Calculated properties

aqueous conversion of [Ni(C6H4O2)(OH)(H2O)3]⁻ (octahedral, triplet, ligand bound by 2 phenolic O) to [Ni(C6H4O2)(OH)(H2O)2]⁻ (square pyramidal, triplet, ligand bound by 2 phenolic O), balanced by liquid water; ligand, in any protonation state: catecholate
functional: LC-ωPBE-D3(BJ)/SMD//B3LYP-D4 with no outer waters
remark: not checked against measurements
standard free energy change ΔG° at 25 °C: -2.2 kJ/mol

aqueous conversion of [NiF4(H2O)2]²⁻ (distorted octahedral, triplet) to [NiF4(H2O)]²⁻ (square pyramidal, triplet), reaction balanced with liquid water
functional: LC-ωPBE-D3(BJ)/SMD//B3LYP-D4 with no outer waters
remark: not checked against measurements; a species may have a lower form
standard free energy change ΔG° at 25 °C: -2.9 kJ/mol

aqueous conversion of [Cu(C2H7NO)2(H2O)2]²⁺ (octahedral, doublet, ligand bound by 2 alcohol OH and 2 amine N, protonated at coordinated alcohol O ×2) to [Cu(C2H7NO)2(H2O)]²⁺ (square pyramidal, doublet, ligand bound by 2 alcohol OH and 2 amine N, protonated at coordinated alcohol O ×2), balanced by liquid water; ligand, in any protonation state: ethanolamine
functional: r²SCAN-D4/SMD//B3LYP-D4 with no outer waters
remark: not checked against measurements
standard free energy change ΔG° at 25 °C: 2.0 kJ/mol

the aqueous conversion of [La(C2O4)(H2O)7]⁺ (capped square antiprismatic, singlet, ligand bound by 2 carboxyl O) to [La(C2O4)(H2O)8]⁺ (tricapped trigonal prismatic, singlet, ligand bound by 1 carboxyl O), balanced by liquid water; ligand, in any protonation state: oxalate
functional: r²SCAN-D4/SMD//B3LYP-D4 with no outer waters
remark: not checked against measurements
standard free energy change ΔG° at 25 °C: 24.5 kJ/mol

octahedral-to-trigonal-bipyramidal coordination change from singlet [Mg(OH)(H2O)5]⁺ to singlet [Mg(OH)(H2O)4]⁺ in water, reaction balanced with liquid water
functional: ωB97M-V/SMD//B3LYP-D4 with no outer waters
remark: not checked against measurements
standard free energy change ΔG° at 25 °C: 9.8 kJ/mol

aqueous conversion of [WO2(H3SiO4)(OH)(H2O)2] (distorted octahedral, singlet, ligand bound by 1 O, protonated at O ×3) to [WO2(H3SiO4)(OH)(H2O)] (trigonal bipyramidal, singlet, ligand bound by 1 O, protonated at O ×3), balanced by liquid water; ligand, in any protonation state: silicate
functional: r²SCAN-D4/SMD//B3LYP-D4 with no outer waters
remark: not checked against measurements
standard free energy change ΔG° at 25 °C: 15.3 kJ/mol

aqueous conversion of [HfF3(OH)2(H2O)]⁻ (octahedral, singlet) to [HfF3(OH)2(H2O)2]⁻ (pentagonal bipyramidal, singlet), reaction balanced with liquid water
functional: LC-ωPBE-D3(BJ)/SMD//B3LYP-D4 with no outer waters
remark: not checked against measurements
standard free energy change ΔG° at 25 °C: 38.1 kJ/mol

reaction [TiCl(OH)3(H2O)2] (distorted octahedral, S = 0) → [TiCl(OH)3(H2O)] (trigonal bipyramidal, S = 0) in water, reaction balanced with liquid water
functional: ωB97M-V/SMD//B3LYP-D4 with no outer waters
remark: not checked against measurements
standard free energy change ΔG° at 25 °C: 4.9 kJ/mol

aqueous conversion of [Zr(C3H2O4)(OH)3(H2O)]⁻ (distorted octahedral, singlet, ligand bound by 2 carboxyl O) to [Zr(C3H2O4)(OH)3]⁻ (trigonal bipyramidal, singlet, ligand bound by 2 carboxyl O), balanced by liquid water; ligand, in any protonation state: malonate
functional: PBE0-D3(BJ)/SMD//B3LYP-D4 with no outer waters
remark: not checked against measurements
standard free energy change ΔG° at 25 °C: 8.8 kJ/mol

the aqueous conversion of [Co(C2H4O7P2)(H2O)3]⁻ (octahedral, quintet, ligand bound by 1 alcohol O and 2 phosphoryl O, protonated at phosphoryl O) to [Co(C2H4O7P2)(H2O)4]⁻ (octahedral, singlet, ligand bound by 1 alcohol O and 1 phosphoryl O, protonated at phosphoryl O), balanced by liquid water; ligand, in any protonation state: 1-hydroxyethane-1,1-diphosphonate
functional: PBE0-D3(BJ)/SMD//B3LYP-D4 with no outer waters
remark: not checked against measurements; a ligand is largely a radical, so the oxidation state is only formal
standard free energy change ΔG° at 25 °C: 57.3 kJ/mol

aqueous conversion of [BiF(OH)(H2O)3]⁺ (distorted square pyramidal, singlet) to [BiF(OH)(H2O)4]⁺ (pentagonal pyramidal, singlet), reaction balanced with liquid water
functional: ωB97M-V/SMD//B3LYP-D4 with no outer waters
remark: not checked against measurements
standard free energy change ΔG° at 25 °C: 4.6 kJ/mol

aqueous conversion of [CoF(H2O)5]⁺ (octahedral, quartet) to [CoF(H2O)4]⁺ (trigonal bipyramidal, quartet), reaction balanced with liquid water
functional: PBE0-D3(BJ)/SMD//B3LYP-D4 with no outer waters
remark: not checked against measurements
standard free energy change ΔG° at 25 °C: 12.0 kJ/mol

aqueous conversion of [CoCl6]³⁻ (octahedral, singlet) to [CoCl6]³⁻ (octahedral, quintet)
functional: PBE0-D3(BJ)/SMD//B3LYP-D4 with no outer waters
remark: not checked against measurements; a closed shell was kept, though an open one is lower
standard free energy change ΔG° at 25 °C: -38.2 kJ/mol

aqueous conversion of [Cu(C3H4N2)(OH)(H2O)3]⁺ (square pyramidal, doublet, ligand bound by 1 ring N, protonated at ring N) to [Cu(C3H4N2)(OH)(H2O)2]⁺ (square planar, doublet, ligand bound by 1 ring N, protonated at ring N), balanced by liquid water; ligand, in any protonation state: pyrazole
functional: ωB97M-V/SMD//B3LYP-D4 with no outer waters
remark: not checked against measurements
standard free energy change ΔG° at 25 °C: 5.1 kJ/mol

aqueous conversion of [Cd(C6H5O7)(H2O)5]⁻ (capped trigonal prismatic, singlet, ligand bound by 1 alcohol OH and 1 carboxyl O, protonated at coordinated alcohol O) to [Cd(C6H5O7)(H2O)4]⁻ (capped octahedral, singlet, ligand bound by 1 alcohol OH and 2 carboxyl O, protonated at coordinated alcohol O), balanced by liquid water; ligand, in any protonation state: citrate
functional: ωB97M-V/SMD//B3LYP-D4 with no outer waters
remark: not checked against measurements
standard free energy change ΔG° at 25 °C: -1.2 kJ/mol

the aqueous conversion of [Ce(C2H3O2)(OH)(H2O)5]⁺ (distorted dodecahedral, doublet, ligand bound by 2 carboxyl O) to [Ce(C2H3O2)(OH)(H2O)3]⁺ (pentagonal pyramidal, doublet, ligand bound by 2 carboxyl O), balanced by liquid water; ligand, in any protonation state: acetate
functional: LC-ωPBE-D3(BJ)/SMD//B3LYP-D4 with no outer waters
remark: not checked against measurements
standard free energy change ΔG° at 25 °C: -9.5 kJ/mol

aqueous conversion of [Co(C3H10N2)(H2O)4]²⁺ (octahedral, quartet, ligand bound by 2 amine N) to [Co(C3H10N2)(H2O)3]²⁺ (trigonal bipyramidal, quartet, ligand bound by 2 amine N), balanced by liquid water; ligand, in any protonation state: 1,3-diaminopropane
functional: r²SCAN-D4/SMD//B3LYP-D4 with no outer waters
remark: not checked against measurements
standard free energy change ΔG° at 25 °C: 11.4 kJ/mol

the aqueous conversion of [Bi(NH3)4(H2O)4]³⁺ (distorted dodecahedral, singlet) to [Bi(NH3)4]³⁺ (seesaw, singlet), balanced by liquid water
functional: PBE0-D3(BJ)/SMD//B3LYP-D4 with no outer waters
remark: not checked against measurements
standard free energy change ΔG° at 25 °C: 4.2 kJ/mol

aqueous conversion of [Cu(SO3)(H2O)3] (square pyramidal, doublet, ligand bound by 2 O) to [Cu(SO3)(H2O)4] (trigonal bipyramidal, doublet, ligand bound by 1 S), balanced by liquid water; ligand, in any protonation state: sulfite
functional: PBE0-D3(BJ)/SMD//B3LYP-D4 with no outer waters
remark: not checked against measurements
standard free energy change ΔG° at 25 °C: 6.6 kJ/mol

aqueous conversion of [Ce(C2O4)(H2O)6]²⁺ (square antiprismatic, singlet, ligand bound by 2 carboxyl O) to [Ce(C2HO4)(OH)(H2O)6]²⁺ (dodecahedral, singlet, ligand bound by 1 carboxyl O, protonated at carboxyl O), balanced by liquid water; ligand, in any protonation state: oxalate
functional: ωB97M-V/SMD//B3LYP-D4 with 12 explicit outer waters and a learned potential's vibrations
remark: not checked against measurements; unsure by about 10 kJ/mol
standard free energy change ΔG° at 25 °C: 41.0 kJ/mol

aqueous conversion of [Ru(C7H3NO4)(H2O)3]⁺ (distorted octahedral, doublet, ligand bound by 2 carboxyl O and 1 ring N) to [Ru(C7H3NO4)(H2O)4]⁺ (octahedral, doublet, ligand bound by 1 carboxyl O and 1 ring N), balanced by liquid water; ligand, in any protonation state: dipicolinate
functional: ωB97M-V/SMD//B3LYP-D4 with no outer waters
remark: not checked against measurements
standard free energy change ΔG° at 25 °C: 28.1 kJ/mol

aqueous conversion of [Co(H2O)6]³⁺ (octahedral, singlet) to [Co(H2O)6]³⁺ (octahedral, quintet)
functional: LC-ωPBE-D3(BJ)/SMD//B3LYP-D4 with no outer waters
remark: not checked against measurements
standard free energy change ΔG° at 25 °C: 44.9 kJ/mol

aqueous conversion of [Fe(C3H7NO2)(OH)(H2O)4]²⁺ (octahedral, sextet, ligand bound by 1 carboxyl O, protonated at amine N) to [Fe(C3H7NO2)(OH)(H2O)3]²⁺ (trigonal bipyramidal, sextet, ligand bound by 1 carboxyl O, protonated at amine N), balanced by liquid water; ligand, in any protonation state: β-alaninate
functional: r²SCAN-D4/SMD//B3LYP-D4 with no outer waters
remark: not checked against measurements
standard free energy change ΔG° at 25 °C: 11.0 kJ/mol

aqueous conversion of [Pb(C6H4N3)(H2O)5]⁺ (roughly pentagonal pyramidal, singlet, ligand bound by 1 ring N) to [Pb(C6H4N3)(H2O)3]⁺ (seesaw, singlet, ligand bound by 1 ring N), balanced by liquid water; ligand, in any protonation state: benzotriazole
functional: LC-ωPBE-D3(BJ)/SMD//B3LYP-D4 with no outer waters
remark: not checked against measurements
standard free energy change ΔG° at 25 °C: -20.6 kJ/mol